wolframite-type scandium tantalate (P2/c, no. 13); r2SCAN+rVV10; CB to CB+1 separation ΔE at the CBM k-point: 0.02 eV; minimum energy spacing between the highest and second-highest valence bands near the band edge: 0.00 eV; mh* along the lightest direction: 2.61 m_0; highest hole effective mass in any crystal direction: 6.53 m_0; abs(Ev↑ − Ev↓): 0.00 eV; splitting between the top two valence bands at the VBM: 0.24 eV
SrPrCuSe3 (Pnma, no. 62); r2SCAN+rVV10; formation enthalpy: -1.78 eV per atom
AlB2-type ZrB2 (P6/mmm), interstitial B; r2SCAN (remark: with the framework broken); Eb of one added B atom: -5.37 eV
Ba2PdO3 (Immm, no. 71); r2SCAN+rVV10; volumetric mass density: 6.87 g/cm^3; decomposition energy (negative if stable): -67 meV/atom; cohesive energy (E_coh): 5.15 eV per atom